With DFT-HSE06, we obtain for silicon at the aluminum position in tetragonal sodium aluminum iodide (NaAlI4) (I-4) (1/8 substitution) a calculated widest gap in the density of states around EF of 2.372 eV, a calculated HOMO-LUMO gap of 0.958 eV, a net spin magnetisation per cell of 1 Bohr magnetons and a highest spin moment of any atom of 0.225 Bohr magnetons. Calculations on In substituting for Cu (4-fold site) in Cu4O3 (I41/amd) (1 in 16) with DFT-r2SCAN yield an a-axis length of 5.889 Å, a unit cell dimension c of 9.929 Å, an average of the 4 shortest interatomic distances from the doping site of 2.109 Å and an atomic volume change ΔΩ/Ω0 of 3.826 %. With DFT-HSE06, we obtain for sulfur at the boron position (next to 2 B) in orthorhombic W3RhB3 (Cmcm) (1/18 substitution) a substitution energy E_sub of 4.1 eV. With DFT (LDA), we obtain for the orthorhombic ScCoP (010) surface (Pnma) (d_slab = 9.3 Å) a D(E) averaged from about 0.2 eV below to about 0.2 eV above EF of 0.749 states/eV per atom. Calculations on the (11-20) surface of NiCuF6 (R-3) (4.9 Å film) with HSEsol (remark: doubtful: this k-mesh is coarse for a metal) yield an E_vac − E_VBM of 11.2 eV. Calculations on the (110) surface of RhNiCuGa (F-43m) (8.2 Å film) with optB88-vdW yield a calculated band gap Eg of 0.0 eV. Calculations on arsenic at the tellurium position (site 2 of 5) in monoclinic Sb4STe5 (Pm) (1/20 substitution) with MACE-MPA-0+D3(BJ) (machine-learned potential) yield a substitution energy E_sub of 0.7 eV. Calculations on the tetragonal Pt4Ni5 (100) surface (I4/mmm) (d_slab = 15.6 Å) with DFT-HSE06 (remark: doubtful: the cells may be in different spin or electronic states, so their differences needn't come from the stated change) yield a magnetization M of 0.8 Bohr magnetons per atom.